Calculated properties

compound & symmetry & method & result \\
\hline
Sn$_2$OsNiNb$_2$ & I$\bar{4}$2d, no. 122 & r²SCAN & energy above the hull (EAH) 0.0 meV atom⁻¹; cohesive energy (E$_{coh}$) 5.66 eV per atom; density ρ 9.82 g/cm³; formation energy E$_f$ calculated with spin–orbit coupling (SOC) -0.298 eV per atom \\
Zn$_2$GeSiAs$_4$ & I$\bar{4}$, no. 82 & r²SCAN & electric field gradient V$_{zz}$ at Ge -0.062 ×10²¹ V/m²; EFG asymmetry (Ge) 0.00; Ge quadrupolar coupling magnitude 0.294 MHz; position of the highest-frequency peak in the germanium NQR spectrum 0.049 MHz; electric field gradient V$_{zz}$ at Si 0.117 ×10²¹ V/m²; EFG asymmetry (Si) 0.00 \\